Mo4Ni3 (Cmmm, #65), Cr_Mo (15-fold site), 1 in 16 / HISS (remark: doubtful: the cells may be in different spin or electronic states, so their differences needn't come from the stated change) / average DOS within approximately ±0.4 eV of the Fermi level: 0.422 states/eV per atom
SrPd3Si (C2/m, #12), Ag_Pd (12-fold site), 1 in 18 / HSE06 / average DOS within approximately ±0.4 eV of the Fermi level: 0.316 states/eV per atom
BaLa5Sb6 (C2/m, #12) / r²SCAN / average DOS within approximately ±0.4 eV of the Fermi level: 0.556 states/eV per atom
MgMnP (P4/nmm), Ag substituting for Mg, 1 in 8 / LDA / average DOS within approximately ±0.4 eV of the Fermi level: 0.562 states/eV per atom / spin polarization around the Fermi energy: -4.41 % / total spin magnetic moment of the cell: 15.12 μB / largest local spin magnetic moment μ_spin: 1.887 μB
Sr2Ag3AlSn4 (P-4m2, #115), neutral Ag_Sn (site 1 of 3), 30-atom cell / r²SCAN / average DOS within approximately ±0.4 eV of the Fermi level: 0.284 states/eV per atom
Mg2WMoO6 (R3), Zn substituting for Mg (site 1 of 2), 1 in 8 / r²SCAN (remark: doubtful: the average over energy may be far from the value at the Fermi level itself, and can even change the other way) / average DOS within approximately ±0.4 eV of the Fermi level: 0.250 states/eV per atom
RuCoCu2Al6 (P3m1, #156) / HSE06 / average DOS within approximately ±0.4 eV of the Fermi level: 0.306 states/eV per atom
Ba4Ir2CuAu (Pm, #6) / PBEsol / average DOS within approximately ±0.4 eV of the Fermi level: 0.692 states/eV per atom / mixing energy relative to Ba2IrCu and Ba2IrAu in the R3m structure: 0.376 meV/atom
RhPdNiAl (F-43m), neutral Pd-on-Al antisite, 32-atom cell / r2SCAN+rVV10 / average DOS within approximately ±0.4 eV of the Fermi level: 0.674 states/eV per atom / spin polarization around the Fermi energy: -61.14 % / largest local spin magnetic moment μ_spin: 1.036 μB
PdCu2Se4 (Imma), neutral Cu-on-Se antisite (next to 2 Cu and 2 Pd), 28-atom cell / PBEsol / average DOS within approximately ±0.4 eV of the Fermi level: 0.606 states/eV per atom
Ir3PtCu4 (C2/m, #12), Ag_Ir (next to 8 Cu, 2 Ir and 2 Pt), 8.33% Ag / HSE06 / average DOS within approximately ±0.4 eV of the Fermi level: 0.654 states/eV per atom
Ba2MgZn3Al4 (P-4m2), neutral Al vacancy (site 1 of 3), 30-atom cell / HSE06 / average DOS within approximately ±0.4 eV of the Fermi level: 0.457 states/eV per atom
LaCu2Ga3 (P6/mmm, #191), Hg_Ga, 1 in 18 / HSE06 / average DOS within approximately ±0.4 eV of the Fermi level: 0.261 states/eV per atom
Hf3Ge (P1, #1), Si_Ge, 1 in 8 / PBEsol / average DOS within approximately ±0.4 eV of the Fermi level: 0.861 states/eV per atom
rhombohedral PuGa3, Sn_Ga (site 2 of 2), 1 in 24 / LDA / average DOS within approximately ±0.4 eV of the Fermi level: 1.304 states/eV per atom / total spin magnetic moment of the cell: 0.055 μB / largest local spin magnetic moment μ_spin: 4.840 μB
PtPb3Bi (P42/mnm, #136) / HISS / average DOS within approximately ±0.4 eV of the Fermi level: 0.359 states/eV per atom
Ti4C3N (Pm-3m, #221), O_N, 1 in 4 / r²SCAN / average DOS within approximately ±0.4 eV of the Fermi level: 0.241 states/eV per atom
SrNi2Al9 (P6/mmm), Cu substituting for Ni, 1 in 12 / PBEsol / average DOS within approximately ±0.4 eV of the Fermi level: 0.357 states/eV per atom
Sr2Ag3In4Sn (P-4m2, #115), neutral Sr_In (site 1 of 3), 30-atom cell / r²SCAN / average DOS within approximately ±0.4 eV of the Fermi level: 0.409 states/eV per atom
Nb2C (diniobium carbide) (P-3m1, #164), Pb_Nb, 1 in 18 / r²SCAN / average DOS within approximately ±0.4 eV of the Fermi level: 0.384 states/eV per atom
Fe2B (diiron boride) (I4/mcm, #140), Ir_Fe, 1 in 16 / v2-sregTM / average DOS within approximately ±0.4 eV of the Fermi level: 0.655 states/eV per atom / spin polarization around the Fermi energy: -18.42 % / total spin magnetic moment of the cell: 29.76 μB / largest local spin magnetic moment μ_spin: 2.098 μB
BaCuGe3 (I4mm, #107), K_Ba, 1 in 5 / HSE06 / average DOS within approximately ±0.4 eV of the Fermi level: 0.224 states/eV per atom
CoCu2Al4 (R-3m, #166) / r²SCAN / average DOS within approximately ±0.4 eV of the Fermi level: 0.390 states/eV per atom / spin polarization around the Fermi energy: -25.22 % / largest local spin magnetic moment μ_spin: 1.103 μB
CuAl6 (I4/mmm) / PBEsol / average DOS within approximately ±0.4 eV of the Fermi level: 0.346 states/eV per atom
Mo3ReS4Se4 (P3m1, #156), Te_Se (site 3 of 4), 1 in 12 / optB88-vdW / average DOS within approximately ±0.4 eV of the Fermi level: 0.365 states/eV per atom
Sr2Au2Sb (Immm) / SCAN / average DOS within approximately ±0.4 eV of the Fermi level: 0.414 states/eV per atom
Ti5In2N3 (R-3m, #166), Bi_In, 1 in 8 / r²SCAN / average DOS within approximately ±0.4 eV of the Fermi level: 0.537 states/eV per atom
WSi5C5N (P1, #1), close pair / r2SCAN-L / average DOS within approximately ±0.4 eV of the Fermi level: 0.423 states/eV per atom
TaPd6Al (P4/mmm, #123), In_Pd (next to 4 Al and 8 Pd), 1 in 24 / r2SCAN+SOC / average DOS within approximately ±0.4 eV of the Fermi level: 0.435 states/eV per atom
MgAg2AsS4 (I-4, #82), Cd_Ag (site 2 of 2), 1 in 8 / mBEEF / average DOS within approximately ±0.4 eV of the Fermi level: 0.209 states/eV per atom
BaZn3Ga4 (P4/mmm, #123), Pb_Ga, 1 in 16 / HSE06 / average DOS within approximately ±0.4 eV of the Fermi level: 0.304 states/eV per atom
WPt (Amm2, #38), neutral Pt_W (next to 8 Pt and 4 W), 36-atom cell / BEEF-vdW / average DOS within approximately ±0.4 eV of the Fermi level: 0.689 states/eV per atom